DFT results

DFT-r2SCAN gives Zr2WCo3 (space group R-3m, rhombohedral) a plasma frequency of 2.50 eV, a rms Fermi velocity of 2.26 ×10⁵ m/s, a resistivity times mean free path of 19.5 ×10⁻¹⁶ Ω m², a lowest plasma frequency of 1.94 eV, a highest plasma frequency of 2.73 eV and a resistivity times mean free path along best axis of 16.6 ×10⁻¹⁶ Ω m². DFT-r2SCAN gives LaIr (space group P63/mmc, hexagonal) a plasma frequency of 3.33 eV, a rms Fermi velocity of 5.50 ×10⁵ m/s, a resistivity times mean free path of 26.6 ×10⁻¹⁶ Ω m², a lowest plasma frequency of 3.19 eV, a highest plasma frequency of 3.58 eV and a resistivity times mean free path along best axis of 23.6 ×10⁻¹⁶ Ω m². DFT-r2SCAN gives Sc5RhAl4 (space group P4/mmm) a plasma frequency of 3.41 eV, a rms Fermi velocity of 4.47 ×10⁵ m/s, a resistivity times mean free path of 20.2 ×10⁻¹⁶ Ω m², a lowest plasma frequency of 2.62 eV, a highest plasma frequency of 3.75 eV and a resistivity times mean free path along best axis of 16.8 ×10⁻¹⁶ Ω m². DFT-r2SCAN predicts that Ti2MnIr2AuAl2 (space group P-4m2, tetragonal) has a plasma frequency of 3.29 eV, a rms Fermi velocity of 4.43 ×10⁵ m/s, a resistivity times mean free path of 21.1 ×10⁻¹⁶ Ω m², a lowest plasma frequency of 3.24 eV, a highest plasma frequency of 3.38 eV and a resistivity times mean free path along best axis of 19.4 ×10⁻¹⁶ Ω m². DFT-r2SCAN predicts that SrRhIrGa2 (space group I-4m2) has a plasma frequency of 2.31 eV, a rms Fermi velocity of 4.55 ×10⁵ m/s, a resistivity times mean free path of 46.1 ×10⁻¹⁶ Ω m², a lowest plasma frequency of 2.02 eV, a highest plasma frequency of 2.44 eV and a resistivity times mean free path along best axis of 42.7 ×10⁻¹⁶ Ω m². DFT-r2SCAN gives YbIrSi (space group Pnma, orthorhombic) a plasma frequency of 1.29 eV, a rms Fermi velocity of 0.75 ×10⁵ m/s, a resistivity times mean free path of 29.6 ×10⁻¹⁶ Ω m², a lowest plasma frequency of 1.01 eV, a highest plasma frequency of 1.68 eV and a resistivity times mean free path along best axis of 19.9 ×10⁻¹⁶ Ω m². DFT-r2SCAN gives Y6Mg23Te (space group Fm-3m, cubic) a plasma frequency of 2.29 eV, a rms Fermi velocity of 2.76 ×10⁵ m/s and a resistivity times mean free path of 28.8 ×10⁻¹⁶ Ω m². DFT-r2SCAN predicts that NiAs-type CrTe has a plasma frequency of 3.09 eV, a rms Fermi velocity of 4.44 ×10⁵ m/s, a resistivity times mean free path of 25.5 ×10⁻¹⁶ Ω m², a lowest plasma frequency of 2.60 eV, a highest plasma frequency of 3.88 eV and a resistivity times mean free path along best axis of 16.3 ×10⁻¹⁶ Ω m². DFT-r2SCAN predicts that Hf2NbCo2 (space group Immm, orthorhombic) has a plasma frequency of 3.84 eV, a rms Fermi velocity of 3.35 ×10⁵ m/s, a resistivity times mean free path of 12.0 ×10⁻¹⁶ Ω m², a lowest plasma frequency of 3.40 eV, a highest plasma frequency of 4.37 eV and a resistivity times mean free path along best axis of 9.23 ×10⁻¹⁶ Ω m². DFT-r2SCAN predicts that MgPdAuGa (space group F-43m, cubic) has a plasma frequency of 8.08 eV, a rms Fermi velocity of 11.7 ×10⁵ m/s and a resistivity times mean free path of 8.85 ×10⁻¹⁶ Ω m². DFT-r2SCAN predicts that Ir3AuZn4 (space group I4/mmm, tetragonal) has a plasma frequency of 5.78 eV, a rms Fermi velocity of 7.15 ×10⁵ m/s, a resistivity times mean free path of 12.1 ×10⁻¹⁶ Ω m², a lowest plasma frequency of 5.39 eV, a highest plasma frequency of 5.96 eV and a resistivity times mean free path along best axis of 12.0 ×10⁻¹⁶ Ω m². DFT-r2SCAN gives FeZnGe4 (space group I4/mcm, tetragonal) a plasma frequency of 2.65 eV, a rms Fermi velocity of 4.64 ×10⁵ m/s, a resistivity times mean free path of 39.1 ×10⁻¹⁶ Ω m², a lowest plasma frequency of 1.64 eV, a highest plasma frequency of 3.95 eV and a resistivity times mean free path along best axis of 20.2 ×10⁻¹⁶ Ω m². DFT-r2SCAN gives SrMgZn11 (space group C2/m, monoclinic) a plasma frequency of 5.56 eV, a rms Fermi velocity of 8.78 ×10⁵ m/s, a resistivity times mean free path of 15.1 ×10⁻¹⁶ Ω m², a lowest plasma frequency of 4.83 eV, a highest plasma frequency of 6.73 eV and a resistivity times mean free path along best axis of 11.4 ×10⁻¹⁶ Ω m². DFT-r2SCAN predicts that Mg6PdIn (space group P4/mmm, tetragonal) has a plasma frequency of 6.34 eV, a rms Fermi velocity of 10.2 ×10⁵ m/s, a resistivity times mean free path of 13.2 ×10⁻¹⁶ Ω m², a lowest plasma frequency of 6.11 eV, a highest plasma frequency of 6.45 eV and a resistivity times mean free path along best axis of 12.7 ×10⁻¹⁶ Ω m². DFT-r2SCAN predicts that NbIrGa (space group P-62m, hexagonal) has a plasma frequency of 3.46 eV, a rms Fermi velocity of 4.33 ×10⁵ m/s, a resistivity times mean free path of 18.9 ×10⁻¹⁶ Ω m², a lowest plasma frequency of 2.63 eV, a highest plasma frequency of 4.71 eV and a resistivity times mean free path along best axis of 10.5 ×10⁻¹⁶ Ω m². DFT-r2SCAN gives Sr3Pd20Ge6 (space group Fm-3m, cubic) a plasma frequency of 3.10 eV, a rms Fermi velocity of 4.28 ×10⁵ m/s and a resistivity times mean free path of 23.2 ×10⁻¹⁶ Ω m². r2SCAN+rVV10 predicts that BaSrRh2Si2 (space group P4mm, tetragonal) has a plasma frequency of 2.80 eV, a rms Fermi velocity of 4.13 ×10⁵ m/s, a resistivity times mean free path of 26.8 ×10⁻¹⁶ Ω m², a lowest plasma frequency of 2.62 eV, a highest plasma frequency of 3.14 eV and a resistivity times mean free path along best axis of 21.8 ×10⁻¹⁶ Ω m². r2SCAN+rVV10 predicts that Ag2AuBr6 (space group P21/c, monoclinic) has a plasma frequency of 1.55 eV, a rms Fermi velocity of 2.88 ×10⁵ m/s, a resistivity times mean free path of 59.2 ×10⁻¹⁶ Ω m², a lowest plasma frequency of 0.15 eV, a highest plasma frequency of 2.28 eV and a resistivity times mean free path along best axis of 27.5 ×10⁻¹⁶ Ω m². r2SCAN+rVV10 predicts that Na2PuZrTe4 (space group P2/m) has a plasma frequency of 1.39 eV, a rms Fermi velocity of 2.17 ×10⁵ m/s, a resistivity times mean free path of 60.2 ×10⁻¹⁶ Ω m², a lowest plasma frequency of 0.11 eV, a highest plasma frequency of 1.74 eV and a resistivity times mean free path along best axis of 37.1 ×10⁻¹⁶ Ω m². DFT-r2SCAN gives Zr3ZnN (space group Pm-3m, cubic) a plasma frequency of 3.55 eV, a rms Fermi velocity of 4.38 ×10⁵ m/s and a resistivity times mean free path of 17.3 ×10⁻¹⁶ Ω m². DFT-r2SCAN predicts that MgPdGa2 (space group Cmcm, orthorhombic) has a plasma frequency of 6.20 eV, a rms Fermi velocity of 9.16 ×10⁵ m/s, a resistivity times mean free path of 12.4 ×10⁻¹⁶ Ω m², a lowest plasma frequency of 5.07 eV, a highest plasma frequency of 6.89 eV and a resistivity times mean free path along best axis of 10.3 ×10⁻¹⁶ Ω m². DFT-r2SCAN gives BaSr2Ca9 (space group P4/mmm, tetragonal) a plasma frequency of 2.64 eV, a rms Fermi velocity of 3.57 ×10⁵ m/s, a resistivity times mean free path of 27.2 ×10⁻¹⁶ Ω m², a lowest plasma frequency of 2.26 eV, a highest plasma frequency of 2.81 eV and a resistivity times mean free path along best axis of 24.6 ×10⁻¹⁶ Ω m². DFT-r2SCAN gives Zr3B4 (space group Immm, orthorhombic) a plasma frequency of 4.28 eV, a rms Fermi velocity of 4.59 ×10⁵ m/s, a resistivity times mean free path of 13.9 ×10⁻¹⁶ Ω m², a lowest plasma frequency of 3.20 eV, a highest plasma frequency of 5.46 eV and a resistivity times mean free path along best axis of 8.71 ×10⁻¹⁶ Ω m². DFT-r2SCAN predicts that CaPd3P (space group Aea2, orthorhombic) has a plasma frequency of 2.72 eV, a rms Fermi velocity of 4.15 ×10⁵ m/s, a resistivity times mean free path of 30.2 ×10⁻¹⁶ Ω m², a lowest plasma frequency of 2.52 eV, a highest plasma frequency of 2.94 eV and a resistivity times mean free path along best axis of 29.4 ×10⁻¹⁶ Ω m².